DFT results

compound; symmetry; case; expt.; functional; remark; result
SnMo₃S₅Se₃; P3m1; -; -; GFN1-xTB (tight binding); doubtful: it relaxed to a cell whose proportions differ from the given one's by over 8%; mean atomic volume 18.2 A^3/atom
SnInAu; Amm2; [001] axis strained uniaxially by +2%; -; PET-OMAD-S (machine-learned potential); -; "ΔE vs. the undeformed cell 0.951 meV atom⁻¹; longitudinal stress in uniaxial tension (+) or compression (−) 0.633 GPa"
α-cristobalite SiO2; P41212; -; SiO2 (phase not stated): band gap 8.8 eV; GW (G₀W₀@PBE); -; computed Eg 8.73 eV
BaSrTi2O6; P4/mmm; +4.5% shear strain between [110] and [001]; -; DFT (PBE); -; electron effective mass m* 0.59 m_0
CoFe₃B₂; Fmm2; -; -; PET-OMat-S (machine-learned potential); -; "Hill-averaged shear modulus GH 123.8 GPa; E_VRH 316.2 GPa; Poisson's ratio from the Hill-averaged bulk and shear moduli 0.278; polycrystalline longitudinal sound velocity 7.240 km/s; polycrystalline transverse sound velocity 4.016 km/s; elastic-constant Debye temperature TD 641.5 K"
MgGePAs; R3m; -; -; vdW-DF-cx; doubtful: it includes the strain energy of another functional's geometry; formation energy -0.08 eV per atom
InZr₂C MAX phase; P6₃/mmc; [0001] axis strained uniaxially by -2%; -; r2SCAN meta-GGA; -; near-Fermi-level density of states (DOS, window half-width ≈ 0.2 eV) 0.277 states/eV per atom
V₄BaCs₂O₁₂; P4/mmm; -; -; TPSS; -; mean atomic volume 20.3 A^3/atom
ordered HgS₀.₆Se₀.₂Te₀.₂; Imm2; -; -; Stillinger-Weber (force field); -; compression modulus 57 GPa
VNbN₂; Pmm2; -; -; r2SCAN meta-GGA; -; "a-axis length 2.769 Å; unit-cell edge length b 2.860 Å; length of lattice vector c 4.922 Å; ρ 7.320 g/cm^3; average nearest-neighbor distance 2.132 Å"
ordered MoS₀.₅Se₁.₅; P3m1; [0001] axis strained uniaxially by +2.4%; -; PBE+D3(BJ); -; mean atomic volume 19.4 A^3/atom
Sn₂Na; I4/mmm; constrained to the NaIn₂ lattice; -; DFT (PBEsol); -; "near-Fermi-level density of states (DOS, window half-width ≈ 0.2 eV) 0.500 states/eV per atom; mean carrier speed at the Fermi energy 9.044 10⁵ m/s"
AuCu; Pm-3m; -; AuCu (tetra-auricupride, P4/mmm): density 15.03 g/cm³; DFT (PBE); -; "ρ 14.45 g/cm^3; average nearest-neighbor distance 2.689 Å; a-axis length 3.105 Å; shortest interatomic distance involving Au 2.689 Å"
Zr₃HfCN₃; R3m; ε_biax = +2.4% in the (0001) plane; -; DFT (PBE); -; "a-axis length 3.338 Å; length of lattice vector c 31.47 Å; ρ 8.304 g/cm^3; average nearest-neighbor distance 2.309 Å; minimum first-shell distance around N 2.289 Å; d_max from N to its first coordination shell 2.392 Å"
ReNCl₄; I4; -; -; DFT-LDA; -; computed lowest direct bandgap 1.117 eV
W₃LiS₆; P3̄m1; -; -; DFT-LDA; -; near-Fermi-level density of states (DOS, window half-width ≈ 0.2 eV) 0.486 states/eV per atom